- Li₂Ga₂Se₃Te [C2], -2% biaxial strain parallel to (010): DFT (r2SCAN) calculated smallest direct gap 2.515 eV
- Ti₄FeNi [P4/mmm]: HSE12 bulk modulus 163 GPa
- LuMn2Si2 [I4/mmm]: PBEsol+DMFT largest lasting moment of a d shell in the paramagnet 1.723 μB, largest instantaneous moment of a d shell 2.477 μB
- MgZn2SSeTe [P1]: DFT (PBEsol) transverse speed of sound in a polycrystal 2.219 km/s, elastic Debye temperature 255.8 K
- BC8 silicon, pressurized to 2 GPa: WC lowest optical phonon at the zone centre (negative if imaginary) 144.6 cm⁻¹
- Al2Se3 [Cc], +2% biaxial strain in the (001) plane: DFT (r2SCAN) lowest optical phonon at the zone centre (negative if imaginary) 55.23 cm⁻¹, mean electronic relative permittivity 5.216, long-wavelength refractive index (mean over directions) 2.284
- VRu₂Hg [Fm-3m], pressurized to 10 GPa: MS2 density of states within about 0.2 eV of the Fermi level 1.081 states/eV per atom, mean Fermi velocity 2.646 10⁵ m/s
- RhPt₂Cu [Pmmm], same cell size and shape as CoPt₂Cu: PBEsol+DMFT largest lasting moment of a d shell in the paramagnet 0.211 μB, largest instantaneous moment of a d shell 1.253 μB, mass enhancement of the quasiparticles 1.113
- Ag₂ZnPbS₄ [I-4], -1.5% biaxial strain parallel to (001): DFT (r2SCAN) lattice constant a 5.751 Å, lattice constant c 11.39 Å, density 5.438 g/cm³, mean distance to the nearest neighbour 2.409 Å, shortest distance from Ag to its first shell of neighbours 2.532 Å, longest distance from Ag to its first shell of neighbours 2.533 Å
- CdAl4P4Se [R3m]: MACE-MPA-0 (machine-learned potential) bulk modulus 82 GPa
- MgFe₂O₃ [C2/m], pressurized to 4.5 GPa: r²SCAN+rVV10 (remark: not the ground state) largest spin moment on one atom 3.475 μB
- CsSiTe₃ [P-1]: DFT (r2SCAN) (remark: doubtful) hole mass (harmonic mean over directions) 0.999 m_e